Simulation summary

Crystal & Space group & Case & Method & Remark & Formation energy per atom [eV atom⁻¹] \\
\hline
Th2MnN3 & C2/m & - & TPSS & doubtful: it includes the strain energy of another functional's geometry & -1.43 \\
Sc$_3$In$_3$AlN$_7$ & Cm, No. 8 & - & GGA-PBEsol & - & -0.96 \\
Nd$_3$Fe$_5$GeO$_{14}$ & P3, No. 143 & - & PBE+U & - & -2.46 \\
Lu$_3$InN$_4$ & C2/m, No. 12 & C2/m order with 46% unlike pairs & GGA-PBEsol & doubtful & -1.38 \\
MoNb$_2$N$_3$ & P$\bar{6}$2m, No. 189 & - & PET-OMAD-S (machine-learned potential) & - & -1.02 \\
KNi$_4$Pb$_2$ & I4/mcm, No. 140 & - & GGA-PBE & - & 0.14 \\
GeSi$_3$O$_8$ & Fmm2, No. 42 & - & GGA-PBE & doubtful: it includes the strain energy of another functional's geometry & -2.35 \\
Cs2AuO4 & I4/mmm & - & GGA-PBE & - & -0.47 \\
Li3CrFe2O6 & C2/m & - & PBE+U & - & -2.11 \\
IrCuAl$_4$ & P4/mmm, No. 123 & - & GGA-PBE & doubtful: it includes the strain energy of another functional's geometry & -0.34 \\
NbSi$_3$C$_4$ & P3m1, No. 156 & - & MACE-MPA-0 (machine-learned potential) & - & -0.15 \\
AgCu$_2$Ni & F$\bar{4}$3m, No. 216 & - & SevenNet-0 (machine-learned potential) & - & 0.20 \\
MgZn$_4$O$_5$ & R3m, No. 160 & - & SevenNet-0 (machine-learned potential) & - & -1.70 \\
Na$_6$TiCr$_2$F$_{18}$ & P321, No. 150 & - & PBE+U & - & -3.12 \\
IrV2NbO8 & Cmmm & - & revPBE & doubtful: it includes the strain energy of another functional's geometry & -1.93 \\
Ag2CoAl & Fm-3m & - & PET-OMat-S (machine-learned potential) & - & 0.16 \\
CaTiGa$_4$ & P6/mmm, No. 191 & - & PET-OMat-S (machine-learned potential) & - & -0.31 \\
TaNbCN & Pmm2, No. 25 & - & GGA-PBE & - & -0.73 \\
KBiHf$_2$O$_6$ & Fm$\bar{3}$m, No. 225 & - & MACE-MPA-0 (machine-learned potential) & - & -2.71 \\
RuIrNi2Al4 & R-3m & - & SevenNet-0 (machine-learned potential) & - & -0.79 \\
WSnTe4 & P-6m2 & - & rev-vdW-DF2 & - & 0.03 \\
TiTaRu$_2$ & P4/mmm, No. 123 & - & GGA-PBEsol & - & -0.53 \\
Na$_4$Cl$_3$Br & P4/mmm, No. 123 & - & GGA-PBEsol & - & -1.66 \\
MnCoNi$_2$ & Pmmm, No. 47 & - & PET-OMat-S (machine-learned potential) & - & -0.02 \\